Calculated properties

| Compound | Symmetry | System | Functional | Result |
|---|---|---|---|---|
| Cl6In3Sc | P21/c | - | r²SCAN+rVV10 | net spin moment 0.00 Bohr magnetons per atom |
| Br4KSb | Pnna | gap: HSE06, wavelength: 589, thickness: 500 | HSE06 (with r²SCAN's spin-orbit coupling added) | calculated band gap with SOC 3.41 eV; calculated direct–fundamental bandgap difference ΔE_g with spin-orbit coupling (SOC) 0.04 eV |